DFT results

When BaSr2Al2SnO9 (No. 164) is calculated with vdW-DF (remark: doubtful: it includes the strain energy of another functional's geometry), the energy of mixing from Sr3Al2SnO9 and Ba3Al2SnO9 in the P-3m1 structure is 8.985 meV/atom.